Simulation summary

Ca2LaNbO6 (C2/m) by DFT-PBEsol => hole effective mass (harmonic mean over directions) 2.184 m0
C₆H₂F₄O₂ (P2₁/c, #14), biaxially strained by +3% in the (010) plane, cell otherwise fixed by HSE06+D3(BJ) (remark: doubtful) => hole effective mass (harmonic mean over directions) 3.426 m0
Ba1 Bi1 K1 (F4̄3m, #216) by DFT-r2SCAN (remark: doubtful) => hole effective mass (harmonic mean over directions) 1.118 m0
C₂₄H₅₆BiI₉N₄ (P1̄, #2), under uniaxial strain of +3% in the [010] direction, other dimensions fixed by DFT-PBEsol (remark: doubtful) => hole effective mass (harmonic mean over directions) 3.093 m0